We ran PET-OMAD-S (machine-learned potential) on titanium cobalt antimonide (Ti5CoSb2) [I4/mcm] ((100) in-plane biaxial strain of +3%, no out-of-plane cell relaxation) and found that its elastic strain energy is 23.36 meV/atom and its average in-plane normal stress (+ tensile, − compressive) is 6.945 GPa.
When SnMg2GeO6 [R3] (+1.6% [1-100] uniaxial strain) is calculated with vdW-DF-C09 (remark: doubtful), the hole effective mass (harmonic mean over directions) is 1.905 m₀.
When hafnium tin oxide (Hf3SnO8) [I-42m] is calculated with GLLB-SC, the hole effective mass (harmonic mean over directions) is 1.893 m₀.
When HgCaOS [P6_3mc] (-0.8% biaxial strain parallel to (0001)) is calculated with SevenNet-0 (machine-learned potential), the elastic strain energy is 0.975 meV/atom and the average in-plane normal stress (+ tensile, − compressive) is -0.959 GPa.
When Sn2SiS4 [P21/c] (+1.5% uniaxial strain along [010]) is calculated with rev-vdW-DF2 (remark: doubtful), the electron effective mass is 0.82 m₀.
We ran PBE+U on cadmium tantalum vanadium oxide (CdTaVO6) [P-1] (P-1 chemical order, 67% hetero-pairs) (remark: doubtful: it includes the strain energy of another functional's geometry) and found that its energy relative to the Cm ordering is -6.449 meV/atom.
We ran HSE06@PBE on SnSiO4 [P2] (+0.75% [010] uniaxial strain) and found that its calculated minimum vertical band gap is 4.560 eV.
We ran PBE on RuCo2Ni intermetallic [P3m1] and found that its magnetic moment is 0.8 Bohr magnetons per atom.